Calculated properties

(101) surface of α-cristobalite SiO2 with a single-silanol density of 4.9 nm⁻², O atom (in C3H9O3Si; bonded to H and O; accepting an H bond from O, donating an H bond to O) of the adsorbed product of the step O-SiMe3* + O3 → O-SiMe2(CH2-OOOH)* (earlier: SiMe3(NMe2) binds at O-H and loses NMe2 as HNMe2), coverage 0.61 × 10¹⁴ cm⁻² by r2SCAN on r2SCAN+rVV10 geometries (remark: the product may have lower forms) → Q_Bader of O (ground state) -0.63 e
gaseous trifluoroacetic acid (CF3COOH), O atom (bonded to H and C), isolated molecule by r2SCAN on r2SCAN+rVV10 geometries → Q_Bader of O (ground state) -1.19 e, Bader charge of O with the core hole (hole charge included) -0.73 e
anatase TiO2, Zn(Ti) center, charge state -2 by r²SCAN → mean Bader charge per atom for 4 O atoms lying 2.0 Å from the defect center -1.14 e, mean Bader charge per atom for 2 O atoms lying 2.2 Å from the defect center -1.15 e, mean Bader charge per atom for 4 Ti atoms lying 3.0 Å from the defect center 2.33 e, mean Bader charge per atom for 4 Ti atoms lying 3.7 Å from the defect center 2.32 e, Bader partial charge q on one oxygen atom lying 3.9 Å from the defect center -1.17 e
monoclinic HfO2 (P21/c), Ir(i) center, charge state -1 by r²SCAN → Bader partial charge q on one oxygen atom lying 2.0 Å from the defect center -1.17 e, Bader partial charge q on one oxygen atom lying 2.1 Å from the defect center -1.30 e, Bader partial charge q on one oxygen atom lying 2.3 Å from the defect center -1.25 e, Bader partial charge q on one oxygen atom lying 2.5 Å from the defect center -1.33 e, mean Bader charge per atom for 2 Hf atoms lying 2.6 Å from the defect center 2.52 e, mean Bader charge per atom for 2 Hf atoms lying 2.7 Å from the defect center 2.54 e
beta-Ga2O3 (C2/m), Si on Ga's site next to interstitial O, charge +1, on the Ga site with 4 O at 1.84 to 1.87 Å and the O site with 3 Ga at 1.84 to 1.94 Å, atom: O with 1 O at 1.44 Å and 1 Si at 1.65 Å, part of the defect by r²SCAN → QTAIM atomic charge of O in the ground state -0.83 e
clean W(110), O atom (bonded to C and Hf, and to W of the surface; one of 3 alike) of intact adsorbed Hf(OMe)4, coverage 0.88 × 10¹⁴ cm⁻² by r2SCAN on r2SCAN+rVV10 geometries → Q_Bader of O (ground state) -1.23 e, Bader charge of O with the core hole (hole charge included) -0.76 e, number of electrons gained by the adsorbate on core-hole formation from Bader analysis, which overestimates the charge transfer 0.56, initial-state ΔBE(O 1s) range across like atoms (max − min) 0.18 eV
clean Mo(110), O atom (bonded to C, and to 2 Mo of the surface; one of 2 alike) of intact adsorbed CO2, coverage 0.89 × 10¹⁴ cm⁻² by r2SCAN on r2SCAN+rVV10 geometries (remark: at best metastable, as a reacted form is lower) → Q_Bader of O (ground state) -1.16 e, Bader charge of O with the core hole (hole charge included) -0.76 e, number of electrons gained by the adsorbate on core-hole formation from Bader analysis, which overestimates the charge transfer 0.74
quartz-type GeO2, V(Ge) center, charge state 0 by r²SCAN → Bader partial charge q on one oxygen atom lying 1.1 Å from the defect center -1.19 e, Bader partial charge q on one oxygen atom lying 1.5 Å from the defect center -0.05 e, mean Bader charge per atom for 2 O atoms lying 1.9 Å from the defect center -0.60 e, Bader partial charge q on one germanium atom lying 2.2 Å from the defect center 2.48 e, Bader partial charge q on one germanium atom lying 2.5 Å from the defect center 2.51 e, O Bader charge averaged over 2 atoms of the type with the lower signed value among 2 types 3.3 Å from the defect center -1.27 e
amorphous Al2O3 with a surface OH density of 7.2 nm⁻², surface O atom (bonded to 3 Al; accepting an H bond from O; 2.9 Å below the adsorbate-free surface's top heavy atom) beside intact adsorbed GaCl3, coverage 0.90 × 10¹⁴ cm⁻² by r2SCAN on r2SCAN+rVV10 geometries (remark: one small patch, and a learned potential made the glass; the surface is metastable, as it has a lower form; a bond of the surface opens) → Q_Bader of O (ground state) -1.64 e, Bader charge of O with the core hole (hole charge included) -0.94 e
amorphous Si3N4 (NH2: 4.3 nm⁻², NH: 4.3 nm⁻²), O atom (in O2; bonded to O, and to N of the surface) of reacted O2 (split into O (on N) and O (on Si)), coverage 0.86 × 10¹⁴ cm⁻² by r2SCAN on r2SCAN+rVV10 geometries (remark: one small patch, and a learned potential made the glass; the surface is metastable, as it has a lower form; other products may be lower; less sure, as electrons probably drifted into a level that the hole pulls down) → Bader charge of O with the core hole (hole charge included) -0.19 e, number of electrons gained by the adsorbate on core-hole formation from Bader analysis, which overestimates the charge transfer 0.79
Ru(0001) surface with a 1/4 ML p(2×2) oxygen adlayer in hcp hollow sites, O atom (bonded to C and Hf, and to Ru of the surface; one of 2 alike) of intact adsorbed Hf(OMe)4, coverage 0.99 × 10¹⁴ cm⁻² by r2SCAN on r2SCAN+rVV10 geometries → Q_Bader of O (ground state) -1.17 e, Bader charge of O with the core hole (hole charge included) -0.73 e, number of electrons gained by the adsorbate on core-hole formation from Bader analysis, which overestimates the charge transfer 0.45
ordered Hf0.5Zr0.5O2 (Pc), V(O)-Al(Zr) pair, polar orthorhombic phase, alternating Hf/Zr (001) layers, charge state +1, O site coordinated by 2 Zr (2.04–2.16 Å) and 1 Hf (2.13 Å) by r²SCAN → Bader partial charge q on one oxygen atom lying 3.1 Å from the defect center -1.42 e, mean Bader charge per atom for 2 O atoms lying 3.2 Å from the defect center -1.32 e, Bader partial charge q on one hafnium atom lying 3.2 Å from the defect center 2.62 e, Bader partial charge q on one zirconium atom lying 3.3 Å from the defect center 2.63 e, Bader partial charge q on one oxygen atom lying 3.3 Å from the defect center -1.34 e, Bader partial charge q on one oxygen atom lying 3.4 Å from the defect center -1.36 e